Computed values

At the r2SCAN+U shifted to the HSE06 gap level, FrFePO4·6H2O (Imm2, #44) shows a long-wavelength refractive index of 1.55, a high-frequency relative permittivity of 2.41, an index of refraction n for 589 nm light of 1.57, a birefringence in the long-wavelength limit of 0.009, a Δn(589 nm) of 0.009 and an Abbe number Vd of 65.